Calculated properties

BaNiAs2 (space group Fmm2) by r²SCAN → bare conduction-electron plasma energy Ep 3.27 eV, lowest of the three principal unscreened plasma energies 0.88 eV, energy of the lowest plasmon mode 12.67 eV, solar-weighted absorptance of an optically thick sample 56 %, T_vis of a 10 nm film 49 %, width of the energy range where the principal components of Re ε differ in sign 0.60 eV